Simulation summary

RuSe2 (space group No. 12), point defect Nb_Ru, 1 of 12 replaced; rVV10; DOS near EF (about ±0.4 eV) 0.341 states/eV per atom
RbLuO2 (space group P63/mmc), (11-20) surface, 5.1 Å film; r2SCAN; γ_surf 1.18 J m-2
SrMgS2O8 (space group No. 148), neutral point defect V_O (4-fold site), 48-atom supercell; PBE0-1/3; calculated widest DOS gap near the Fermi level EF 8.106 eV; calculated ε(lowest unoccupied) − ε(highest occupied) 8.106 eV
Pb3Sn2HgTe6 (space group No. 2), point defect Sb_Te (next to 3 Pb and 3 Sn), 1 of 18 replaced; PBEsol; lattice parameter along the a axis 4.456 Å; lattice parameter b 8.881 Å; unit cell dimension c 10.00 Å; mean dopant–neighbour distance over the 6 closest atoms 3.089 Å; relative change in volume per atom -0.689 %